DFT results

rock-salt CaO with 8 Ba for Ca in 16 formula units, one quasi-random cell, stress-free, space group P1, pseudocubic axes a ≤ b ≤ c by PBEsol (remark: not checked against measurements; includes local shifts around the defects) => average polar displacement of Ca along a 0.080 Å, mean Ca polar displacement along the b axis 0.078 Å, mean polar displacement Δ_Ca along c 0.140 Å, ionic polarization P_ion (nominal charges) 17.0 μC/cm2